{"compound": "Mo2GaB", "space_group": "P63/mmc", "system": "neutral B-on-Ga antisite, 32-atom cell", "method": "r2SCAN meta-GGA", "average outward displacement of the defect's nearest neighbors [Å]": -0.146, "maximum host-atom displacement [Å]": 0.153}
{"compound": "MgNiO3", "space_group": "R-3", "system": "neutral O vacancy, 40-atom cell", "method": "GGA-PBEsol", "average outward displacement of the defect's nearest neighbors [Å]": 0.076, "maximum host-atom displacement [Å]": 0.203}
{"compound": "MgZn5S5Se", "space_group": "R3m", "system": "neutral vacancy on the sulfur sublattice (site 4 of 5), 36-site supercell", "method": "HSE06 hybrid DFT", "average outward displacement of the defect's nearest neighbors [Å]": -0.283, "maximum host-atom displacement [Å]": 0.439}
{"compound": "W3MoS5Te3", "space_group": "P3m1", "system": "neutral vacancy on the sulfur sublattice (site 1 of 5), 36-site supercell", "method": "rVV10", "average outward displacement of the defect's nearest neighbors [Å]": -0.065, "maximum host-atom displacement [Å]": 0.067}
{"compound": "Ta3W5C3N5", "space_group": "Pm", "system": "neutral vacancy on the nitrogen sublattice (site 2 of 5), 32-site supercell", "method": "r2SCAN meta-GGA", "average outward displacement of the defect's nearest neighbors [Å]": -0.146, "maximum host-atom displacement [Å]": 0.536}
{"compound": "In7GaSe8", "space_group": "P3m1", "system": "neutral In vacancy (site 7 of 7), 48-atom cell", "method": "r²SCAN+D3(BJ)", "average outward displacement of the defect's nearest neighbors [Å]": -0.772, "maximum host-atom displacement [Å]": 1.360}
{"compound": "Mo3VS5Se3", "space_group": "Pm", "system": "neutral vacancy on the molybdenum sublattice (site 1 of 3), 24-site supercell", "method": "r²SCAN+D3(BJ)", "average outward displacement of the defect's nearest neighbors [Å]": 0.047, "maximum host-atom displacement [Å]": 0.429}
{"compound": "W2Rh3Co3", "space_group": "P-6m2", "system": "neutral Rh vacancy, 24-atom cell", "method": "GGA-PBEsol", "average outward displacement of the defect's nearest neighbors [Å]": -0.045, "maximum host-atom displacement [Å]": 0.100}
{"compound": "Co2PtNi2Al3", "space_group": "Cmmm", "system": "neutral vacancy on the aluminum sublattice (14-fold site), 32-site supercell", "method": "GGA-PBEsol", "average outward displacement of the defect's nearest neighbors [Å]": -0.023, "maximum host-atom displacement [Å]": 0.057}
{"compound": "Sr2CrTaO6", "space_group": "I4/m", "system": "neutral vacancy on the strontium sublattice, 30-site supercell", "method": "r2SCAN meta-GGA", "remark": "not the ground state", "average outward displacement of the defect's nearest neighbors [Å]": 0.054, "maximum host-atom displacement [Å]": 0.266}
{"compound": "Ta3RuSe8", "space_group": "Cm", "system": "neutral vacancy on the tantalum sublattice (site 1 of 2), 24-site supercell", "method": "r²SCAN+rVV10", "average outward displacement of the defect's nearest neighbors [Å]": -0.117, "maximum host-atom displacement [Å]": 0.443}
{"compound": "La2Pd2Bi", "space_group": "P4/mbm", "system": "neutral La vacancy, 30-atom cell", "method": "r2SCAN meta-GGA", "average outward displacement of the defect's nearest neighbors [Å]": 0.043, "maximum host-atom displacement [Å]": 0.085}
{"compound": "HfTaPd6", "space_group": "P6_3/mmc", "system": "neutral palladium on the tantalum site, 48-site supercell", "method": "r2SCAN meta-GGA", "average outward displacement of the defect's nearest neighbors [Å]": 0.045, "maximum host-atom displacement [Å]": 0.048}
{"compound": "In2Ga2Al3Sb7", "space_group": "P1", "system": "neutral In vacancy (site 1 of 2), 28-atom cell", "method": "r2SCAN meta-GGA", "average outward displacement of the defect's nearest neighbors [Å]": -0.321, "maximum host-atom displacement [Å]": 0.450}
{"compound": "W2MoVS8", "space_group": "Imm2", "system": "neutral vacancy on the sulfur sublattice (site 2 of 4), 24-site supercell", "method": "r²SCAN+D3(BJ)", "average outward displacement of the defect's nearest neighbors [Å]": 0.122, "maximum host-atom displacement [Å]": 0.388}
{"compound": "Hf3S2Se2Te2", "space_group": "C2", "system": "neutral Te-on-S antisite, 27-atom cell", "method": "r²SCAN+D3(BJ)", "average outward displacement of the defect's nearest neighbors [Å]": 0.054, "maximum host-atom displacement [Å]": 0.065}
{"compound": "V4Cr", "space_group": "R-3m", "system": "neutral V vacancy (14-fold site), 35-atom cell", "method": "r2SCAN meta-GGA", "remark": "doubtful: the result may have an error that comes from the set-up or the analysis", "average outward displacement of the defect's nearest neighbors [Å]": -0.038}
{"compound": "ScPtPdZn", "space_group": "I-4m2", "system": "neutral palladium on the scandium site, 32-site supercell", "method": "r2SCAN meta-GGA", "average outward displacement of the defect's nearest neighbors [Å]": -0.039, "maximum host-atom displacement [Å]": 0.118}
{"compound": "Zn8S5SeTe2", "space_group": "P3m1", "system": "neutral selenium on the sulfur site (site 2 of 5), 48-site supercell", "method": "GGA-PBEsol", "average outward displacement of the defect's nearest neighbors [Å]": 0.088, "maximum host-atom displacement [Å]": 0.092}
{"compound": "BaPtIn5", "space_group": "P4/mmm", "system": "neutral vacancy on the barium sublattice, 28-site supercell", "method": "r2SCAN meta-GGA", "average outward displacement of the defect's nearest neighbors [Å]": -0.211, "maximum host-atom displacement [Å]": 0.344}
{"compound": "Pb3Sn2S3Se2", "space_group": "Cm", "system": "neutral sulfur on the selenium site (next to 3 Pb and 3 Sn), 30-site supercell", "method": "r2SCAN meta-GGA", "average outward displacement of the defect's nearest neighbors [Å]": -0.056, "maximum host-atom displacement [Å]": 0.117}
{"compound": "Cd2ZnSeTe2", "space_group": "I-4m2", "system": "neutral Zn vacancy, 30-atom cell", "method": "r2SCAN meta-GGA", "average outward displacement of the defect's nearest neighbors [Å]": -0.148, "maximum host-atom displacement [Å]": 0.153}
{"compound": "V2OF4", "space_group": "P-1", "system": "neutral vacancy on the oxygen sublattice, 28-site supercell", "method": "HSE06 hybrid DFT", "average outward displacement of the defect's nearest neighbors [Å]": 0.207, "maximum host-atom displacement [Å]": 0.227}
{"compound": "NaAgGa2S4", "space_group": "I-4", "system": "neutral silver on the gallium site (site 1 of 2), 32-site supercell", "method": "r2SCAN meta-GGA", "average outward displacement of the defect's nearest neighbors [Å]": 0.180, "maximum host-atom displacement [Å]": 0.247}